Calculated properties

With HSE06 hybrid DFT, we obtain for a (010)-oriented ordered In0.2Ga0.8As0.2Sb0.8 surface (Cm, #8) (8.6-Å-thick slab) an IP of 4.97 eV. With GGA-PBEsol, we obtain for a (010)-oriented Cs2AgCl7 surface (I4/mmm, #139) (7.6-Å-thick slab) an IP of 6.93 eV. Calculations on a 2D slab of ordered In0.5Ga0.5S (P63mc, #186) (1 ML) with PBEsol+D3(BJ) (remark: doubtful) yield an IP of 6.52 eV. Calculations on a (010)-oriented PdNiTe surface (Pnma, #62) (3.7-Å-thick slab) with r2SCAN meta-GGA yield an IP of 4.62 eV.